Calculated properties

AbC CbA-derived HfSSe/HfS2 bilayer with the upper HfSSe layer translated by 7/12 of the long diagonal, Se-Hf-S from the bottom, strain-matched to a common lattice, stacking letters run upward with anion sites capitalized, AbC AcB falls at 1/3 / r2SCAN+rVV10 (remark: not checked against measurements) / E − E(AbC AcB): 8.76 meV per unit cell / vertical distance between the nearest atomic planes of adjacent layers: 3.202 Å / electrostatic potential of the top vacuum region relative to the bottom one: -0.1 mV